DFT results

Compound & Space group & System & Method & Remark & Surface energy [J/m²] \\
\hline
LuCu6Ta7O22 & C2 & (10-2) surface & r²SCAN & - & 1.1 \\
ordered SnSb$_{0.5}$As$_{1.5}$ (011) surface & Immm & - & DFT-LDA & - & 0.6 \\
ZnInPTe & R3m & (11-20) surface & r²SCAN & - & 0.5 \\
BeCdZn2P4 & P21 & (10-2) surface & r²SCAN & - & 0.7 \\
nitryl fluoride (NO$_2$F) & C2/c & (110)-oriented surface & r2SCAN+rVV10 & - & 0.1 \\
Ta4As3 & C2/m & (100) surface & r2SCAN+rVV10 & - & 1.1 \\
F5 K1 O1 P1 (001) surface & P-1 & - & r2SCAN+rVV10 & - & 0.2 \\
Hf1 N4 Zr2 (110) surface & Imma & - & r²SCAN & may be polar & 2.2 \\